beta-trisilicon tetranitride (P6₃/m, no. 176), selenium at the nitrogen position, N site, CN = 3 (Si), d_avg = 1.74 Å, M = 0 μB (q = +1), 1 μB (q = 0), metastable at q = 0 by DD-r²SCAN (remark: one charge is never the lowest (negative U); such values missed their lab check) → vertical photoionization energy (electron release from charge 0) 3.69 eV, vertical emission energy if radiative (hole capture at charge 0) 3.26 eV
indium gallium zinc oxide (P2/m, no. 10), oxygen divacancy, cation-ordered structure, O site coordinated by 3 In + 1 Zn (mean distance 2.12 Å) and O site coordinated by 3 In + 1 Zn (mean distance 2.12 Å), total magnetic moment 1 μB for q = +1 and 0 μB for q = 0, metastable configuration at q = 0 by HISS (remark: one charge is never the lowest (negative U); such values missed their lab check) → vertical photoionization energy (electron release from charge 0) 1.57 eV, vertical emission energy if radiative (hole capture at charge 0) 2.47 eV
hafnium zirconate (Pc, no. 7), platinum at the hafnium position, total magnetic moment 0 μB for q = -2 and 1 μB for q = -3, metastable configuration at q = -2 by DFT (r2SCAN) (remark: it has rearranged away from the named sites; one charge is never the lowest (negative U); such energies were too low in their lab check) → vertical photoionization energy (electron release from charge -3) 2.84 eV
4H-SiC (P63mc), P on Si's site next to interstitial H, on the hexagonal site of Si, net spin 0 μB at charge +2 and 1 μB at charge +1, in a metastable form at charge +2 by HISS (remark: one charge is never the lowest (negative U); the pair isn't bound at some charges; such values missed their lab check) → vertical photoionization energy (electron release from charge +1) 3.29 eV, vertical emission energy if radiative (hole capture at charge +1) 0.39 eV
monoclinic hafnium dioxide, complex formed by lanthanum at the hafnium position and hydrogen in an interstitial position, overall spin moment 0 μB when the defect charge is 0, 1 μB when it is -1 by DFT (r2SCAN) (remark: one charge is never the lowest (negative U); one charge would lose its carrier to a band; such energies were too low in their lab check) → vertical photoionization energy (electron release from charge -1) 0.67 eV
alpha-Al2O3 (R-3c), Fe on Al's site, net spin 4 μB at charge -1 and 3 μB at charge -2 by hybrid DFT (HSE06) (remark: such energies were too low in their lab check) → vertical photoionization energy (electron release from charge -2) 1.75 eV, vertical emission energy if radiative (hole capture at charge -2) 6.36 eV
A-lanthanum(III) oxide, lanthanum vacancy, overall spin moment 1 μB when the defect charge is -2, 0 μB when it is -3 by DFT (r2SCAN) (remark: one charge is never the lowest (negative U); the host also self-traps holes; such energies were too low in their lab check) → vertical photoionization energy (hole release from charge -2) 1.58 eV
2H-aluminium nitride, silicon at the aluminum position, overall spin moment 1 μB when the defect charge is 0, 0 μB when it is -1 by HISS (remark: one charge is never the lowest (negative U); such values missed their lab check) → vertical photoionization energy (electron release from charge -1) 2.73 eV, vertical emission energy if radiative (hole capture at charge -1) 3.89 eV
beta-Ga2O3 (C2/m), interstitial N, net spin 0 μB at charge +3 and 1 μB at charge +2, in a metastable form at charge +3 by DFT (r2SCAN) (remark: the same atoms are lower as another defect; the host also self-traps holes; such energies were too low in their lab check) → vertical photoionization energy (hole release from charge +3) 1.89 eV
monoclinic zirconium oxide (P2₁/c, no. 14), calcium at the zirconium position, overall spin moment 1 μB when the defect charge is -1, 0 μB when it is -2 by HISS (remark: one charge is never the lowest (negative U); the host also self-traps holes; such values missed their lab check) → vertical photoionization energy (hole release from charge -1) 2.95 eV
HfSiO4 (I41/amd), interstitial H, net spin 0 μB at charge +1 and 1 μB at charge 0 by DFT (r2SCAN) (remark: one charge is never the lowest (negative U); such energies were too low in their lab check) → vertical photoionization energy (electron release from charge 0) 5.21 eV, vertical emission energy if radiative (hole capture at charge 0) 0.78 eV
diamond cubic elemental silicon (Fd3̄m, no. 227), selenium-vacancy complex, overall spin moment 2 μB when the defect charge is 0, 1 μB when it is -1 by hybrid DFT (HSE06) (remark: the spin is unsure; such energies were too low in their lab check) → vertical photoionization energy (electron release from charge -1) 0.31 eV, vertical emission energy if radiative (hole capture at charge -1) 0.82 eV
zincblende gallium(III) phosphide (F4̄3m, no. 216), complex formed by oxygen at the phosphorus position and zinc at the gallium position, overall spin moment 1 μB when the defect charge is -1, 0 μB when it is -2 by HISS (remark: one charge is never the lowest (negative U); the pair isn't bound at some charges; such values missed their lab check) → vertical photoionization energy (electron release from charge -2) 1.78 eV, vertical emission energy if radiative (hole capture at charge -2) 0.76 eV
alpha-quartz silicon dioxide (P3₂21, no. 154), iridium at the silicon position, overall spin moment 2 μB when the defect charge is -3, 1 μB when it is -4 by hybrid DFT (HSE06) (remark: the spin is unsure; an unsure charge correction; such energies were too low in their lab check) → vertical photoionization energy (electron release from charge -4) 1.37 eV, vertical emission energy if radiative (hole capture at charge -4) 6.45 eV
wurtzite gallium(III) nitride, arsenic at the gallium position, overall spin moment 1 μB when the defect charge is +1, 0 μB when it is 0 by hybrid DFT (HSE06) (remark: one charge is never the lowest (negative U); such energies were too low in their lab check) → vertical photoionization energy (electron release from charge 0) 2.11 eV, vertical emission energy if radiative (hole capture at charge 0) 1.10 eV
bixbyite indium sesquioxide, indium vacancy, In site type: 6 × O at mean 2.19 Å, spin polarization 2 μB at q = +1 and 1 μB at q = 0 by DFT (r2SCAN) (remark: the same atoms are lower as another defect; the host also self-traps holes; such energies were too low in their lab check) → vertical photoionization energy (hole release from charge +1) 0.72 eV